Simulation summary

| Crystal | System | Theory | Remark | Result |
|---|---|---|---|---|
| diffusion of C along the boundary of a Σ7 (321)[-111] symmetric tilt bicrystal of fcc Cu | - | DFT-PBEsol | the same calculation in r2SCAN missed its lab check | [-111] diffusion activation energy, migration plus any defect formation 0.87 eV; [1-45] diffusion activation energy, migration plus any defect formation 0.87 eV; activation energy difference relative to bulk diffusion, along the easiest direction -0.33 eV; activation enthalpy of s·δ·Dgb relative to volume diffusion, lowest-energy direction -1.07 eV |
| N transport along the Σ11 (113)/[1-10] symmetric tilt grain boundary in face-centred cubic Ag | - | DFT-r2SCAN | this method missed its lab check | [1-10] diffusion activation energy, migration plus any defect formation 0.71 eV; [33-2] diffusion activation energy, migration plus any defect formation 0.87 eV; activation energy difference relative to bulk diffusion, along the easiest direction 0.07 eV; activation enthalpy of s·δ·Dgb relative to volume diffusion, lowest-energy direction -0.29 eV |
| carbon diffusion along the CSL heterointerface of Ir(111) and Ta-terminated TaN(0001) in the WC structure | coincidence-site match of 16:13 surface cells, θ = 13.9°, TaN strain 2.7%, 2.7% | DFT-r2SCAN | this method missed its lab check; an idealized interface | [-101] diffusion activation energy, migration plus any defect formation 2.75 eV; [1-21] diffusion activation energy, migration plus any defect formation 2.75 eV; activation energy difference relative to bulk diffusion, along the easiest direction 1.20 eV; activation enthalpy of s·δ·Dgb relative to volume diffusion, lowest-energy direction -1.01 eV |
| Mg interface diffusion at the Ru(0001) ∥ TiN(111) CSL interface (Ti termination) | coincidence-site match of 16:13 surface cells, θ = 13.9°, TiN strain 0.3%, 0.3% | DFT-r2SCAN | this method missed its lab check; an idealized interface | [2-1-10] diffusion activation energy, migration plus any defect formation 3.89 eV; [01-10] diffusion activation energy, migration plus any defect formation 3.89 eV; activation energy difference relative to bulk diffusion, along the easiest direction -1.01 eV; activation enthalpy of s·δ·Dgb relative to volume diffusion, lowest-energy direction -1.36 eV |
| P diffusion along the Σ7 (321)[-111] symmetric tilt grain boundary in fcc Rh | - | DFT-r2SCAN | this method missed its lab check | [-111] diffusion activation energy, migration plus any defect formation 1.74 eV; [1-45] diffusion activation energy, migration plus any defect formation 2.02 eV; activation energy difference relative to bulk diffusion, along the easiest direction -0.33 eV; activation enthalpy of s·δ·Dgb relative to volume diffusion, lowest-energy direction -2.02 eV |
| Ag diffusion along the coincidence interface of Cu(111) with β-Si3N4(0001) | matched at 9:1 surface cells, rotated by 0°, Si3N4 strained by -0.3% and -0.3% | DFT-PBEsol | the same calculation in r2SCAN missed its lab check; an idealized interface | [-101] diffusion activation energy, migration plus any defect formation 1.69 eV; [1-21] diffusion activation energy, migration plus any defect formation 1.69 eV |
| Co diffusion along the coincidence interface of Cu(111) with Al-terminated wurtzite AlN(0001) | coincidence-site match of 13:9 surface cells, θ = 13.9°, AlN strain -2.2%, -2.2% | DFT-r2SCAN | this method missed its lab check; an idealized interface | [-101] diffusion activation energy, migration plus any defect formation 2.01 eV; [1-21] diffusion activation energy, migration plus any defect formation 2.01 eV; activation energy difference relative to bulk diffusion, along the easiest direction 0.02 eV; activation enthalpy of s·δ·Dgb relative to volume diffusion, lowest-energy direction 0.01 eV |
| P diffusion along the coincidence interface of Ru(0001) with O-terminated α-quartz SiO2(0001) | coincidence-site match of 13:4 surface cells, θ = 13.9°, SiO2 strain -0.9%, -0.9% | DFT-r2SCAN | this method missed its lab check; an idealized interface | [2-1-10] diffusion activation energy, migration plus any defect formation 2.67 eV; [01-10] diffusion activation energy, migration plus any defect formation 2.67 eV; activation energy difference relative to bulk diffusion, along the easiest direction -0.95 eV; activation enthalpy of s·δ·Dgb relative to volume diffusion, lowest-energy direction -3.17 eV |
| nitrogen migration along a Σ5 [001](310) symmetric tilt grain boundary of bcc-Ta | - | DFT-PBEsol | the same calculation in r2SCAN missed its lab check | [001] diffusion activation energy, migration plus any defect formation 1.31 eV; [1-30] diffusion activation energy, migration plus any defect formation 1.31 eV; activation energy difference relative to bulk diffusion, along the easiest direction -0.24 eV; activation enthalpy of s·δ·Dgb relative to volume diffusion, lowest-energy direction -0.77 eV |
| Mg diffusion along the Σ11 (113)[1-10] symmetric tilt grain boundary in fcc Ir | - | RPBE | the same calculation in r2SCAN missed its lab check | [1-10] diffusion activation energy, migration plus any defect formation 2.61 eV; [33-2] diffusion activation energy, migration plus any defect formation 3.49 eV; activation energy difference relative to bulk diffusion, along the easiest direction -1.36 eV; activation enthalpy of s·δ·Dgb relative to volume diffusion, lowest-energy direction -1.60 eV |
| F diffusion along the coincidence interface of Rh(111) with N-terminated wurtzite AlN(000-1) | coincidence-site match of 4:3 surface cells, θ = 30°, AlN strain -0.1%, -0.1% | DFT-r2SCAN | this method missed its lab check; an idealized interface | [-101] diffusion activation energy, migration plus any defect formation 1.54 eV; [1-21] diffusion activation energy, migration plus any defect formation 1.54 eV; activation energy difference relative to bulk diffusion, along the easiest direction -0.92 eV; activation enthalpy of s·δ·Dgb relative to volume diffusion, lowest-energy direction -2.94 eV |
| intergranular diffusion of N along the Σ5 (210)[001] symmetrical tilt boundary in fcc Au | - | DFT-PBEsol | the same calculation in r2SCAN missed its lab check | [001] diffusion activation energy, migration plus any defect formation 0.45 eV |
| Pt diffusion along the coincidence interface of Cu(111) with Ti-terminated TiN(111) | matched at 4:3 surface cells, rotated by 30°, TiN strained by -2.4% and -2.4% | DFT-r2SCAN | this method missed its lab check; an idealized interface | [-101] diffusion activation energy, migration plus any defect formation 1.66 eV; [1-21] diffusion activation energy, migration plus any defect formation 1.66 eV; activation energy difference relative to bulk diffusion, along the easiest direction -0.65 eV; activation enthalpy of s·δ·Dgb relative to volume diffusion, lowest-energy direction -1.13 eV |
| N diffusion along the coincidence interface of Ru(0001) with Ti(0001) | matched at 16:13 surface cells, rotated by 13.9°, Ti strained by 2.2% and 2.2% | DFT-r2SCAN | this method missed its lab check; an idealized interface; the defect probably lies lower away from the interface | [2-1-10] diffusion activation energy, migration plus any defect formation 0.44 eV; [01-10] diffusion activation energy, migration plus any defect formation 0.44 eV; activation energy difference relative to bulk diffusion, along the easiest direction -0.56 eV; activation enthalpy of s·δ·Dgb relative to volume diffusion, lowest-energy direction -4.48 eV |
| ruthenium diffusion along the CSL heterointerface of Cu(111) and Ta-terminated TaN(0001) in the WC structure | coincidence-site match of 4:3 surface cells, θ = 30°, TaN strain -0.6%, -0.6% | RPBE | the same calculation in r2SCAN missed its lab check; an idealized interface; may depend on the cell's width | [-101] diffusion activation energy, migration plus any defect formation 1.58 eV; [1-21] diffusion activation energy, migration plus any defect formation 1.58 eV; activation energy difference relative to bulk diffusion, along the easiest direction -0.63 eV; activation enthalpy of s·δ·Dgb relative to volume diffusion, lowest-energy direction -1.66 eV |
| Al grain-boundary diffusion in the (11-24)[1-100] symmetric tilt GB of HCP Ru | - | RPBE | the same calculation in r2SCAN missed its lab check | [1-100] diffusion activation energy, migration plus any defect formation 2.58 eV; [22-4-3] diffusion activation energy, migration plus any defect formation 2.24 eV; activation energy difference relative to bulk diffusion, along the easiest direction -2.19 eV; activation enthalpy of s·δ·Dgb relative to volume diffusion, lowest-energy direction -2.69 eV |
| S diffusion along the coherent interface of Cu(111) with two sheets of h-BN | coincidence-site match of 1:1 surface cells, θ = 0°, BN strain 0.7%, 0.7% | r²SCAN+rVV10 | the same calculation in r2SCAN missed its lab check; an idealized interface | [-101] diffusion activation energy, migration plus any defect formation 1.11 eV; [1-21] diffusion activation energy, migration plus any defect formation 1.11 eV; activation energy difference relative to bulk diffusion, along the easiest direction -0.48 eV; activation enthalpy of s·δ·Dgb relative to volume diffusion, lowest-energy direction -2.01 eV |
| rhenium migration along a Σ5 [001](310) symmetric tilt grain boundary of bcc-Mo | - | DFT-PBEsol | the same calculation in r2SCAN missed its lab check | [001] diffusion activation energy, migration plus any defect formation 2.60 eV; [1-30] diffusion activation energy, migration plus any defect formation 2.73 eV; activation energy difference relative to bulk diffusion, along the easiest direction -1.72 eV; activation enthalpy of s·δ·Dgb relative to volume diffusion, lowest-energy direction -1.88 eV |
| hydrogen migration along a Σ5 [001](210) symmetric tilt grain boundary of bcc-Nb | - | RPBE | the same calculation in r2SCAN missed its lab check | [001] diffusion activation energy, migration plus any defect formation 0.20 eV; [1-20] diffusion activation energy, migration plus any defect formation 0.30 eV; activation energy difference relative to bulk diffusion, along the easiest direction 0.05 eV; activation enthalpy of s·δ·Dgb relative to volume diffusion, lowest-energy direction 0.00 eV |
| O diffusion along the coincidence interface of Ru(0001) with β-Si3N4(0001) | coincidence-site match of 25:3 surface cells, θ = 30°, Si3N4 strain 2.6%, 2.6% | RPBE | the same calculation in r2SCAN missed its lab check; an idealized interface | [2-1-10] diffusion activation energy, migration plus any defect formation 1.79 eV; [01-10] diffusion activation energy, migration plus any defect formation 1.79 eV; activation energy difference relative to bulk diffusion, along the easiest direction 0.81 eV; activation enthalpy of s·δ·Dgb relative to volume diffusion, lowest-energy direction -2.34 eV |
| Ti diffusion along the coincidence interface of Cu(111) with bcc Ta(110) | 14:10 coincidence cell, rotation angle 10.2°, Ta strained by 3.1% and -2.7% | DFT-r2SCAN | this method missed its lab check; an idealized interface | [-101] diffusion activation energy, migration plus any defect formation 1.61 eV; [1-21] diffusion activation energy, migration plus any defect formation 1.61 eV; activation energy difference relative to bulk diffusion, along the easiest direction -0.26 eV; activation enthalpy of s·δ·Dgb relative to volume diffusion, lowest-energy direction -0.59 eV |
| grain boundary diffusion of Ni along the Σ3(112)[1-10] symmetric tilt boundary of fcc Al | - | DFT-r2SCAN | this method missed its lab check | [1-10] diffusion activation energy, migration plus any defect formation 0.94 eV |
| Ti diffusion along the Σ3 (111)[1-10] symmetric tilt grain boundary in bcc W | - | DFT-PBEsol | the same calculation in r2SCAN missed its lab check | [1-10] diffusion activation energy, migration plus any defect formation 2.50 eV; [11-2] diffusion activation energy, migration plus any defect formation 2.50 eV; activation energy difference relative to bulk diffusion, along the easiest direction -2.79 eV; activation enthalpy of s·δ·Dgb relative to volume diffusion, lowest-energy direction -2.61 eV |
| B migration along the Ti-terminated Rh(111)/TiN(111) coincidence interface | coincidence-site match of 16:13 surface cells, θ = 13.9°, TiN strain -0.4%, -0.4% | DFT-r2SCAN | this method missed its lab check; an idealized interface | [-101] diffusion activation energy, migration plus any defect formation 1.93 eV; [1-21] diffusion activation energy, migration plus any defect formation 1.93 eV; activation energy difference relative to bulk diffusion, along the easiest direction -0.24 eV; activation enthalpy of s·δ·Dgb relative to volume diffusion, lowest-energy direction -0.51 eV |